Simulation summary

Calculations on Ca₂ScWO₆(001) (P2₁/c, no. 14) (Ca₂O₂-terminated, with 2 O beneath, from the bulk band edges) with r2SCAN+U yield a valence band maximum below the vacuum level of 2.49 eV.